Computed values

RuH(PF$_3$)$_2$ adsorption on Ru/Si-terminated CsCl-type RuSi(110) | rev-vdW-DF2 | shortest Ru-Si distance (adsorbate Ru, surface Si) 2.32 Å | nearest-neighbour distance from adsorbate Ru to surface Ru 2.85 Å | shortest H-Ru distance (adsorbate H, surface Ru) 1.79 Å | max. Ru-P bond length (adsorbate) 2.21 Å | max. F-P bond length (adsorbate) 1.59 Å | Ru–H bond length in the adsorbate 1.79 Å